DFT results

Q: What does PBEsol on HSE06 geometries give for Ag_{Mg} in periclase (MgO) (charge 0, spin 1/2, about D4h symmetry, nucleus: Ag with 6 O at 2.14 to 2.26 Å, part of the defect and with the most spin) (remark: transition-metal guests' couplings missed their lab check; the orbital term is left out, and may be large)?
A: The Fermi contact term a for ¹⁰⁷Ag is 49.9 MHz and the ¹⁰⁷Ag dipolar hyperfine coupling T (A_∥ = a_iso + 2T) is -30.5 MHz.

Q: What does DD-PBE0 on HSE06 geometries give for the (Li_{i} + Ag_{Zn}) complex in wurtzite ZnO (charge +1, spin 1/2, about Cs symmetry, nucleus: Ag with 4 O at 2.03 to 2.38 Å and 1 Li at 2.60 Å, part of the defect and with the most spin) (remark: transition-metal guests' couplings missed their lab check; the orbital term is left out, and may be large)?
A: The Fermi contact term a for ¹⁰⁷Ag is -66.2 MHz and the ¹⁰⁷Ag dipolar hyperfine coupling T (A_∥ = a_iso + 2T) is -27.7 MHz.